DFT results

Ir₆MnTi₅ in Immm, no. 71, vanadium dopant on a titanium site (next to 8 Ir), 1-in-10 replacement / r2SCAN (remark: doubtful) / substitution energy 0.98 eV
beta-Al2TiO5 in Cmcm, Sb substituting for Ti, 1 in 6 / r2SCAN (remark: doubtful) / substitution energy 7.45 eV
CoFe₉Pt₂ in P4/mmm, no. 123, aluminum dopant on an iron site (site 1 of 4), 1-in-18 replacement / PET-OMat-S (machine-learned potential) / substitution energy -1.15 eV
B₂CoN₂NiY₂ in P4̄m2, no. 115, manganese dopant on a cobalt site, 1-in-4 replacement / HSE06 (remark: doubtful: a missing or small moment may come from starting with too little spin, or none) / substitution energy 1.63 eV
Ni₃Zn₄ in P6₃/m, no. 176, gold dopant on a zinc site (next to 9 Ni and 3 Zn), 1-in-16 replacement / HSE06 / substitution energy 0.66 eV
Ga3Al5As6Sb2 in Cm, Te substituting for Sb (next to 3 Al and 1 Ga), 1 in 6 / HSE06 (remark: doubtful: it includes the strain energy of another functional's geometry) / substitution energy 0.49 eV
C₃GeSi₄ in Pmn2₁, no. 31, phosphorus dopant on a carbon site (site 1 of 3), 1-in-12 replacement / HSE06 (remark: doubtful: it includes the strain energy of another functional's geometry) / substitution energy 1.58 eV
ordered InAs₀.₅Sb₀.₅ in P4/nmm, no. 129, silicon dopant on an arsenic site, 1-in-8 replacement / HSE06 (remark: doubtful) / substitution energy 0.92 eV
AlIn₅Sb₆ in P3m1, no. 156, arsenic dopant on an antimony site (site 4 of 6), 1-in-18 replacement / HSE06 (remark: doubtful: it includes the strain energy of another functional's geometry) / substitution energy -0.07 eV
Ga₄Mn in R3̄m, no. 166, ruthenium dopant on a manganese site, 1-in-6 replacement / r2SCAN / substitution energy -0.44 eV
ordered In₀.₅Al₀.₅Sb in R3m, no. 160, germanium dopant on an aluminum site (site 2 of 2), 1-in-8 replacement / r2SCAN / substitution energy 1.27 eV
FeGaHf₄ in P4/mcc, no. 124, lead dopant on a gallium site, 1-in-4 replacement / PBEsol / substitution energy 1.08 eV
beta-InSe, tantalum dopant on a selenium site, 1-in-16 replacement / r2SCAN+rVV10 / substitution energy 5.40 eV
AlGe₂Pt₇ in I4/mmm, no. 139, antimony dopant on a germanium site, 1-in-6 replacement / r2SCAN+SOC (remark: doubtful: it includes the strain energy of another functional's geometry) / substitution energy 0.46 eV
SbScSe₃, lead dopant on an antimony site in a sheet, 1-in-4 replacement / r2SCAN+rVV10 / substitution energy -0.17 eV
K₂S₄SrZn₂ in C2/m, no. 12, selenium dopant on a sulfur site (3-fold site), 1-in-24 replacement / PBEsol / substitution energy 0.20 eV
FeNi₁₂Pt₃ in Fmmm, no. 69, manganese dopant on a nickel site (next to 8 Ni and 4 Pt), 1-in-24 replacement / PET-OMat-S (machine-learned potential) / substitution energy -0.50 eV
GeO₄Zr in C2/c, no. 15, ruthenium dopant on a zirconium site, 1-in-4 replacement / r2SCAN / substitution energy 10.40 eV
ordered TaAs₁.₅P₀.₅ in C2/m, no. 12, antimony dopant on an arsenic site (8-fold site), 1-in-18 replacement / r2SCAN / substitution energy 0.97 eV
Bi₆LaY₅ in C2/m, no. 12, tellurium dopant on a bismuth site (site 2 of 2), 1-in-18 replacement / r2SCAN+D3(BJ)-ATM / substitution energy -1.22 eV
MgLu2TiO6 in P21/c, Bi substituting for Ti, 1 in 4 / HSE06 / substitution energy 9.20 eV
CN₂Nb₂W in P6̄m2, no. 187, fluorine dopant on a nitrogen site, 1-in-8 replacement / r2SCAN / substitution energy 1.74 eV
AlO₆Sc₂Y in R3, no. 146, silicon dopant on an aluminum site, 1-in-4 replacement / r2SCAN / substitution energy 3.71 eV
Gd₂O₇Ti₂ pyrochlore, phosphorus dopant on an oxygen site (next to 4 Gd), 1-in-28 replacement / r2SCAN / substitution energy 9.85 eV